{"compound": "amorphous In-Ga oxide (In:Ga = 1:5)", "system": "O atom (bonded to 1 In and 2 Ga; 2.92 Å from the defect) at an O vacancy holding one H (charge +1; as H on metal; the missing O was bonded to 3 Ga; nearest metals Ga at 1.9 Å, Ga at 2.1 Å, Ga at 2.4 Å, Ga at 3.4 Å and Ga at 3.6 Å)", "method": "DFT (r2SCAN)", "remark": "such values missed their lab check; a learned potential made the glass; includes a lasting rearrangement of the glass", "¹⁷O quadrupole coupling C_Q (eQV_zz/h) [MHz]": 5.80, "quadrupolar asymmetry": 0.43}